DFT (PBEsol) run on bare Si(100), with buckled dimers (p(2×2)), band of the Si-Cl stretch of Cl bonded to Si (2 modes per cell) at the reacting site after the step HfCl3* → HfCl2* + Cl* (earlier: HfCl4 dissociates at its bond to Cl), 1.2 nm² cell (remark: the product may have lower forms) finished: intensity-weighted harmonic frequency ΣI_iω_i/ΣI_i = 510 cm^-1
rev-vdW-DF2 run on (101) surface of α-cristobalite SiO2 with 4.9 Q³ silanols/nm², band of the antisymmetric Mo-Cl stretch of Cl bonded to Mo (the lower in wavenumber of 2 such; one mode per cell) at the reacting site after the step O-MoCl4* + SiH4 → O-MoHCl3* + SiH3Cl (earlier: MoCl5 binds at O-H and loses Cl as HCl), 1.6 nm² surface cell (remark: such values missed their lab check in r2SCAN+rVV10; the product may have lower forms; less sure, as it couples to atoms that were held) finished: harmonic frequency ω = 325 cm^-1
rev-vdW-DF2 run on half a monolayer of O in threefold-hollow sites on Mo(110), 2×1, band of the symmetric Mo-O stretch of O bonded to three Mo (8 modes per cell), 1.1 nm² surface cell (remark: such values missed their lab check in r2SCAN+rVV10) finished: intensity-weighted harmonic frequency ΣI_iω_i/ΣI_i = 585 cm^-1
PBEsol at r2SCAN's lattice run on wurtzite GaN (P63mc), Ge on Ga's site next to Mg on Ga's site, charge 0, C1 symmetry, local vibrational mode: the highest of 4, mostly of atoms other than the defect's Mg (remark: may lie within the host's longitudinal optical band) finished: harmonic frequency ω = 733 cm^-1
DFT (PBEsol) run on amorphous Si3N4 with 4.3 NH2 and 4.3 NH per nm², band of the rock of NH2 bonded to Si (mixed with the wag of NH2 bonded to Hf and Si; the higher in wavenumber of 2 such; one mode per cell) at the reacting site after the step N-H* + HfCl4 → N-HfCl3* + HCl, 1.2 nm² cell (remark: such values missed their lab check in r2SCAN+rVV10; one small patch, and a learned potential made the glass; the product may have lower forms) finished: harmonic frequency ω = 863 cm^-1
DFT (PBEsol) run on hydroxylated MgO(111) with 13.1 bridging OH groups per nm², band of the bend of OH bonded to three Mg (mixed with the bend of OH bonded to Hf and three Mg; the 4th highest in wavenumber of 4 such; 6 modes per cell) at the reacting site after the step O-H* + Hf(NMe2)4 → O-Hf(NMe2)3* + HNMe2, 0.9 nm² surface cell (remark: such values missed their lab check in r2SCAN+rVV10; the product may have lower forms; less sure, as it couples to atoms that were held) finished: intensity-weighted harmonic frequency ΣI_iω_i/ΣI_i = 594 cm^-1
DFT (PBEsol) run on amorphous InGaZnO4 with 6.9 OH per nm², band of the wag of SiH2 bonded to N and O (mixed with the scissor of SiH2 bonded to N and O; one mode per cell) at the reacting site before the step O-SiH2(NEt2)* + H2O → O-SiH2(OH)* + HNEt2 (earlier: SiH2(NEt2)2 binds at O-H and loses NEt2 as HNEt2), 1.2 nm² cell (remark: such values missed their lab check in r2SCAN+rVV10; one small patch, and a learned potential made the glass) finished: harmonic frequency ω = 909 cm^-1
DFT (PBEsol) run on Ru(0001) with 0.25 ML of O in hcp hollows, (2×2), band of the umbrella of CH3 bonded to C (one mode per cell) at the reacting site after the step Pt(MeCp)Me3 → Pt(MeCp)Me2* + Me*, 1.0 nm² surface cell (remark: such values missed their lab check in r2SCAN+rVV10; the product may have lower forms) finished: harmonic frequency ω = 1334 cm^-1
r2SCAN+rVV10 run on hydroxylated α-Al2O3(0001), with 15.3 bridging OH per nm², band of the bend of OH bonded to two Al (mixed with the wag of CH2 bonded to C and Ru; the 2nd highest in wavenumber of 3 such; one mode per cell) at the reacting site after the step Ru(dmbd)(CO)3 → Ru(dmbd)(CO)2* + CO (dmbd = 2,3-dimethylbutadiene), 1.4 nm² cell (remark: such values missed their lab check in r2SCAN+rVV10; the product may have lower forms) finished: harmonic frequency ω = 849 cm^-1, harmonic frequency with H replaced by D = 661 cm^-1
PBEsol at r2SCAN's lattice run on zinc-blende InP (F-43m), interstitial O, charge 0, C1 but nearly Cs symmetry, local vibrational mode: the highest of 5 found about its light atoms, mainly a stretch of P-O (remark: the defect has a further local mode, which wasn't calculated) finished: ω_harm (64-site cell, 1 k-point) = 935 cm^-1
DFT (PBEsol) run on Ir(111), with a quarter layer of O in fcc hollows (2×2), band of the Ru-C stretch of CH bonded to two C and Ru (mixed with the skeletal bend at C bonded to three C and Ru; skeletal bend at CH bonded to two C and Ru; 5 modes per cell) at the reacting site after the step Ru(EtCp)2 → C14H17Ru* + H* (Ru(EtCp)2 dissociates at a C-H bond of an ethyl's CH3), 1.0 nm² cell (remark: such values missed their lab check in r2SCAN+rVV10; the product may have lower forms) finished: intensity-weighted harmonic frequency ΣI_iω_i/ΣI_i = 405 cm^-1
RPBE at r2SCAN's lattice run on m-zirconium dioxide, Si_Zr-Sr_Zr, charge -2, C1 symmetry, local vibrational mode: the 3rd highest of 3, mainly a stretch of O-Si (remark: its lab check passed, but had no case like this; the structure may be metastable in r2SCAN) finished: harmonic frequency ω = 836 cm^-1